Computed values

Q: What does RPBE ΔSCF on r²SCAN+rVV10 geometries give for a surface Pt atom (bonded to 9 Pt, and to C of the adsorbate; 0.2 Å above the adsorbate-free surface's top heavy atom) beside reacted SiMe3(NHSiMe3) (split into C5H16NSi2 (on Pt) and CH3 (on Pt)) on uncovered (111) face of platinum (coverage 0.94 per nm²) (remark: its lab check passed, but had no case like this; other products may be lower)?
A: The Pt 4f7/2 binding energy (referenced to the Fermi level, calibrated to one measured line) is 71.42 eV and the ΔBE(Pt 4f7/2) vs. the substrate peak is 0.36 eV.

Q: What does RPBE on rescaled r²SCAN geometries give for a freestanding nanowire (growth direction [110], diameter 1.16 nm) of cubic Al2Au (space group Fm-3m) (25 atoms per repeat, as Al16Au9, 300 K, current along the wire) (remark: not checked against measurements)?
A: The ballistic conductance G_b with E_F shifted by -0.2 eV is 10.5 G₀, the ballistic conductance G_b with E_F shifted by -0.1 eV is 8.68 G₀, the ballistic conductance G_b with E_F shifted by +0.1 eV is 8.96 G₀ and the ballistic conductance G_b with E_F shifted by +0.2 eV is 8.84 G₀.

Q: What does CCSD(T)//ωB97X-D3(BJ) give for the gas-phase protolysis SiF4 + CH3SH → SiF3SCH3 + HF (remark: the same calculation in ωB97M-V missed its lab check on activation energies)?
A: The enthalpy barrier at 298 K with respect to the free reactants on the singlet potential energy surface is 169.8 kJ mol⁻¹.

Q: What does r²SCAN give for Si_{Hf}–C_{O} in monoclinic HfO2 (on the O site with 4 Hf neighbours at a mean 2.20 Å, net spin 0 μB at charge +2 and 1 μB at charge +1, in a metastable form at charge +2) (remark: it has rearranged away from the named sites; one charge is never the lowest (negative U); such values missed their lab check)?
A: The Franck–Condon relaxation energy in charge state +2 after a vertical transition from charge state +1 is 1.15 eV, the Huang–Rhys factor S for relaxation in charge state +2 from the geometry of charge state +1 is 30, the effective harmonic phonon energy of the q = +2 potential energy curve in the +2/+1 configuration coordinate diagram is 33 meV, the Franck–Condon relaxation energy in charge state +1 after a vertical transition from charge state +2 is 1.18 eV, the Huang–Rhys factor S for relaxation in charge state +1 from the geometry of charge state +2 is 32 and the effective harmonic phonon energy of the q = +1 potential energy curve in the +2/+1 configuration coordinate diagram is 31 meV.

Task: estimate the HSE result for Mg_{Si}–B_{C} in 4H-SiC (in its lowest form at each charge) (remark: not checked against measurements).
Answer: lowest principal elastic dipole moment at charge -2 and E_F = E_v (positive sign: defect expands the lattice) 15.4 eV, middle eigenvalue of the elastic dipole tensor, charge state -2, E_F at the valence band maximum (positive for lattice expansion) 19.6 eV and maximum eigenvalue of the elastic dipole tensor P_ij for q = -2 and E_F = E_VBM (positive = expansive) 19.6 eV

Q: What does PW6B95-D3(BJ)//ωB97X-D3(BJ) give for the protolytic elimination of HBr from TaBr5 + H2O2 to form Ta(OOH)Br4 in the gas phase (remark: the same calculation in ωB97M-V missed its lab check on activation energies)?
A: The enthalpy barrier at 298 K with respect to the free reactants on the singlet potential energy surface is 14.3 kJ mol⁻¹.

Task: estimate the r²SCAN result for Sn dissolved in orthorhombic IrSi (space group Pnma) (rich limits set by the pure elements or spontaneous vacancies, ignoring other compounds) (remark: this method missed its lab check; this route is in doubt).
Answer: activation energy for Si-vacancy-mediated diffusion at equilibrium under Ir-rich conditions, referenced to the most stable site 3.15 eV and equilibrium activation energy for diffusion by the Si vacancy mechanism, relative to its most stable site (Si-rich limit) 5.23 eV

Task: estimate the ωB97M-V/SMD//B3LYP-D4 result for the aqueous cleavage of the Si-N bond of Si(OPO(OH)2)(OH)2-NHSiH3 (a cluster model of nitride in phosphoric acid) by two HF (3 further explicit waters, etchant at 1 mol/L, its parts already together, associative path) (remark: this method missed its lab check).
Answer: ΔG_PC relative to isolated reactants (T = 25 °C) -93.2 kJ mol⁻¹

Q: What does HSE06 on r²SCAN geometries give for an O atom (neighbours Ga at 1.86 Å (which has 4 O), Ga at 1.88 Å (4 O), Zn at 1.90 Å (3 O); 2.85 Å from the defect) at an O vacancy (charge +2; the missing O was bonded to 1 In, 1 Ga and 2 Zn; nearest metals Ga at 2.5 Å, In at 2.6 Å, Zn at 2.6 Å, Zn at 3.4 Å and Ga at 3.5 Å) in amorphous oxide with a metal composition of In:Ga:Zn = 1:2:1 (remark: such values missed their lab check; a learned potential made the glass)?
A: The C_Q(¹⁷O) is 6.80 MHz and the asymmetry parameter η of the electric field gradient tensor is 0.27.

Q: What does r²SCAN+rVV10 give for the reaction SbH3(g) → SbH2* + H* (dissociative adsorption; SbH2 goes to the Ge adatom and H to the Ge rest atom) at an adatom and the nearest rest atom (bare Ge and bare Ge) on clean Ge(111)-2×2 with adatoms (1.66 nm² cell) (remark: not checked against measurements)?
A: The adsorption energy before reaction (negative if bound) is -0.33 eV and the E_rxn (product vs. separated reactants) is -1.33 eV.

Task: estimate the r²SCAN ΔSCF result for a Zn atom (with a share of the trapped electrons; neighbours O at 1.97, 2.05 and 2.07 Å; nearest metal Zn at 2.50 Å; 1.58 Å from the defect) at an O vacancy with one H 2.9 Å away (charge -1; as H on metal; the missing O was bonded to 4 Zn; the metals nearest to the vacant site are Zn at 1.1 Å, Zn at 1.6 Å, Zn at 2.2 Å, Zn at 3.2 Å and Zn at 3.3 Å) in amorphous oxide with a metal composition of In:Ga:Zn = 1:1:4 (remark: not checked against measurements; a learned potential made the glass; metals trap two of the electrons, and in HSE06 such forms are almost never as stable as charge +1; includes a lasting rearrangement of the glass; without the cell's charged background, about 0.2 eV higher per unit of positive charge).
Answer: Zn 2p BE shift vs. mean Zn BE of the defect-free film 0.07 eV

Q: What does RPBE on rescaled r²SCAN geometries give for OsSi (space group Pm-3m) (remark: not checked against measurements)?
A: The bulk Sharvin conductance per unit area in the [111] direction at room temperature is 0.495 ×10¹⁵ S/m².

Task: estimate the r²SCAN result for C_{i}–Zn_{Si} in c-Si (net spin 0 μB at charge 0 and 1 μB at charge -1, in a metastable form at charge -1) (remark: it has rearranged away from the named sites; the same atoms are lower as another defect; one charge would lose its carrier to a band; such values missed their lab check).
Answer: Franck–Condon relaxation energy in charge state 0 after a vertical transition from charge state -1 0.08 eV, Huang–Rhys factor S for relaxation in charge state 0 from the geometry of charge state -1 7.9, effective harmonic phonon energy of the q = 0 potential energy curve in the 0/-1 configuration coordinate diagram 10 meV, Franck–Condon relaxation energy in charge state -1 after a vertical transition from charge state 0 0.07 eV, Huang–Rhys factor S for relaxation in charge state -1 from the geometry of charge state 0 6.9 and effective harmonic phonon energy of the q = -1 potential energy curve in the 0/-1 configuration coordinate diagram 11 meV

Task: estimate the ωB97M-V/SMD//B3LYP-D4 with 12 explicit outer waters and a learned potential's vibrations result for the aqueous conversion of [Zr(C6H5O)(OH)(H2O)6]²⁺ (dodecahedral, singlet, ligand bound by 1 phenolic O) to [Zr(C6H5O)(OH)(H2O)4]²⁺ (octahedral, singlet, ligand bound by 1 phenolic O) (balanced by liquid water; ligand, in any protonation state: phenolate) (remark: not checked against measurements; unsure by about 10 kJ/mol).
Answer: standard Gibbs energy change at 25 °C 20.0 kJ mol⁻¹

Q: What does RPBE give for phosphorus substituting for Si at the Σ3 (112)[1-10] symmetric tilt grain boundary in fluorite CoSi2 (0.96 solute atoms per nm²) (remark: not checked against measurements; the solute's site lies off the boundary plane)?
A: The ΔE_seg, most stable site, referenced to the like site in bulk CoSi2 (negative for binding) is -0.03 eV.

Task: estimate the r²SCAN molecular dynamics result for one impact of a neutral 15 eV Ar atom on a-SiO2 bearing 4.1 Si–CH3 groups per nm² (incident along the normal, on a line that passes 0.98 Å from H 1.2 Å above the top and 1.54 Å from H 1.4 Å above the top, slab at 0 K, depths below the host's highest atom, negative above it) (remark: one trajectory, not a mean; a learned potential made the glass).
Answer: projectile depth at 49.3 fs -0.85 angstrom, projectile depth at 70.7 fs -0.30 angstrom, projectile depth at 167.8 fs -0.20 angstrom, projectile depth at 251.4 fs -0.25 angstrom, projectile depth at 341.1 fs -0.10 angstrom and projectile depth at 503.1 fs 0.12 angstrom

Task: estimate the r²SCAN+rVV10 result for a gain peak (mostly the rock of NH2 bonded to N) in the infrared difference spectrum (after less before, reacting groups only, field normal to the surface, 20 cm-1 line width) of the step N-MoF5* + N2H4 → N-MoF4(NHNH2)* + HF (earlier: MoF6 binds at N-H and loses F as HF; one surface proton had also moved) on (0001)-oriented β-Si3N4 with 6.0 NH2 and 6.0 NH surface species per nm² (1.5 nm² cell) (remark: not checked against measurements; the product may have lower forms).
Answer: integrated absorption intensity A gained per cell, as for one IR line of equal height 28 km/mol

Q: What does LDA on r²SCAN+rVV10 geometries give for a tetragonal P4mm PbZr0.5Ti0.5O3(001) ferroelectric capacitor with Ir(001) electrodes under short-circuit boundary conditions (17 cation planes thick, ending in PbO, ordered alloy, fcc Ir strained to fit the film, abrupt single-domain model) (remark: the same calculation in HSE06 missed its lab check)?
A: The conduction-band offset from the electrode Fermi level (P away from the interface) is 1.13 eV, the n-type Schottky barrier with polarisation pointing towards the interface is 1.17 eV, the Schottky barrier for holes Φ_Bp (P away from the contact) is 1.21 eV and the hole injection barrier at the electrode to which the polarization points is 1.17 eV.

Task: estimate the r²SCAN on HSE06 geometries result for the point defect S_{O} in sapphire (Al2O3) (charge +1, spin 1/2, about C2 symmetry, nucleus: O with 4 Al at 1.83 to 1.98 Å, 2.91 Å from the atom with the most spin, mean of 2 alike) (remark: this charge is never the stable one; in a test radical the isotropic part was over 25% off the all-electron value).
Answer: ¹⁷O isotropic hyperfine coupling constant -2.67 MHz and electron–nuclear dipolar coupling constant T for ¹⁷O (A∥ = A_iso + 2T) -2.46 MHz

Task: estimate the transition-state theory on PBEsol result for a lone Al adatom at a square-microfaceted A step on Ti(0001) (remark: the same calculation in r2SCAN+rVV10 missed its lab check on barriers).
Answer: rate constant k(25 °C) per path for descent of the step by hopping 6e-07 s⁻¹, rate constant k(100 °C) per path for descent of the step by hopping 0.0041 s⁻¹, rate constant k(250 °C) per path for descent of the step by hopping 96 s⁻¹ and rate constant k(400 °C) per path for descent of the step by hopping 26000 s⁻¹

Task: estimate the DD-r²SCAN result for the point defect Ti_{La} in hexagonal La2O3 (space group P-3m1) (net spin 0 μB at charge +1 and 1 μB at charge 0) (remark: the carrier changes its orbital on the way; the host also self-traps holes; such barriers missed their lab check, and real ones can be far lower).
Answer: classical hole-capture energy barrier from the crossing of the configuration-coordinate curves, initial charge 0 1.70 eV and Marcus hole-capture barrier, q = 0 1.41 eV

Task: estimate the r²SCAN on HSE06 geometries result for S_{C}–Mg_{C} in cubic diamond (C) (charge +1, spin 1/2, about C3v symmetry, nucleus: C with 4 C at 1.54 to 1.57 Å, 2.55 Å from the atom with the most spin, mean of 3 alike) (remark: in a test radical the isotropic part was over 25% off the all-electron value).
Answer: A_iso(¹³C) 11.4 MHz and dipolar part of the ¹³C hyperfine interaction, (A∥ − A_iso)/2 0.65 MHz

Q: What does r²SCAN+rVV10 give for AlN(10-10) with Al–F and N–H capping, one per top atom, after 2.2 N per nm² have each given way to 3 F (0.93 nm² cell) (remark: a rebuilt layer, which a real surface needn't reach; from a provisional projection)?
A: The average ICOHP of the intact Al–N back bonds after modification for a lifted surface Al atom bonded to 1 added F is -6.31 eV.

Task: estimate the r²SCAN+rVV10 result for a freestanding (111)-oriented monoclinic HfO2 (P21/c) thin film with a thickness of 6 cation layers (bare, doped with 2 Y for Hf and 1 O vacancy per 49 Å² cell, dopants in the outermost cation layer) (remark: this method missed its lab check).
Answer: segregation energy relative to the middle of the film (negative = favorable) -1.099 eV per Y

Q: What does rev-vdW-DF2 give for an ordered monolayer of the carboxylic acid C12H24O3 (R-COOH → RCOO* + ½ H2, R = 11-hydroxyundecyl) on clean Al(111) single-crystal surface (4.84 molecules per nm², 1 per cell)?
A: The number of gauche defects in the chains is 0 per cell, the average number of molecule–surface bonds is 2 per molecule and the average distance from the adsorbate's O to the surface Al atoms it is bonded to is 1.92 angstrom.

Task: estimate the PBEsol on rescaled r²SCAN geometries result for F bound to the C vacancy in hexagonal WC (space group P-6m2) (remark: not checked against measurements).
Answer: log₁₀ c_v for 50% F trapping at 100 °C (c_v in vacancies per host atom) -61.8, log₁₀ c_v for 50% F trapping at 400 °C (c_v in vacancies per host atom) -34.7 and log₁₀ c_v for 50% F trapping at 800 °C (c_v in vacancies per host atom) -22.1

Q: What does PBEsol with a finer k-mesh on r²SCAN+rVV10 geometries give for a shorted capacitor of wurtzite AlN (0001) between Ru(0001) electrodes (8 cation planes thick, hcp Ru strained to fit the film, abrupt single-domain model, with 1/3 N removed for each outermost cation at its top interface, polarized away from the top interface) (remark: not checked against measurements; includes any change in the interface's reconstruction)?
A: The energy change from the stoichiometric interface (relative to N2 at 0 K, uncorrected) is 2.56 eV per N removed.

Q: What does r²SCAN on HSE06 geometries give for H_{i}–F_{O} in hafnon (HfSiO4) (charge -1, spin 1/2, about C1 symmetry, nucleus: O with 1 Si at 1.67 Å and 2 Hf at 2.09 to 2.14 Å, 4.73 Å from the atom with the most spin) (remark: this charge is never the stable one)?
A: The eQV_zz/h at the ¹⁷O nucleus is 2.38 MHz and the spin density integrated over the atom's Voronoi cell is 0.006 electrons.

Task: estimate the r²SCAN with a full core hole result for the mean spectrum of 56 random O atoms in non-crystalline In2O3 (defect-free, 1 eV broadening, energy scale calibrated to ZnO's measured peak) (remark: such values missed their lab check; a learned potential made the glass).
Answer: O K-edge absorption threshold (taken at a cross-section of 0.25 Mb) 531.50 eV, absorption-weighted mean photon energy ⟨E⟩ at the O K edge from 528 to 548 eV 538.23 eV, X-ray absorption peak energy E_p (O K edge, 1st of 2 peaks) 533.4 eV and O K-edge absorption peak energy (2nd of 2 peaks) 537.9 eV

Q: What does LAK on r²SCAN geometries give for wurtzite CdS (P63mc) with Cl on 2.78% of the S sites (5.5×10²⁰ cm⁻³) (periodic array of neutral dopants, at the undoped r2SCAN+rVV10 lattice, no spin-orbit coupling) (remark: not checked against measurements)?
A: The change in VBM energy due to doping, with the host atom cores as reference is -0.030 eV, the VBM spectral weight is 94 %, the proportion of the VBM wavefunction residing on Cl is 0.2 %, the E_C(doped) − E_C(undoped) with the host cores aligned is -0.064 eV, the remaining spectral weight at the bottom of the conduction band is 99 % and the proportion of the CBM wavefunction residing on Cl is 1.0 %.

Task: estimate the HSE result for O_{As}–Ga_{As} in ZB GaAs (charge 0, spin 1/2, about C1 symmetry, nucleus: Ga with 4 Ga at 2.37 to 2.50 Å, part of the defect and with the most spin) (remark: the isotropic part lacks core polarization).
Answer: smallest-magnitude principal value of the ⁶⁹Ga hyperfine tensor 101 MHz, ⁶⁹Ga principal hyperfine coupling constant (second largest in magnitude) -133 MHz and largest-magnitude principal value of the ⁶⁹Ga hyperfine tensor -137 MHz

Task: estimate the HSE06 ΔSCF result for an Al atom (bonded to 5 O at 1.76 to 2.04 Å; 2.2 Å from the defect's centre; 2.5 Å into the amorphous Al2O3 from the interface) at an O vacancy (charge +2; 1.9 Å into the amorphous Al2O3 from the interface) in a stack of a-Al2O3 on a-InGa3Zn2O8 (remark: atoms' shifts narrowly missed their lab check; one small model of the interface; the frozen core made Al's shifts 12% off in test molecules).
Answer: Al 2p binding energy shift with respect to the same atom without the defect 1.25 eV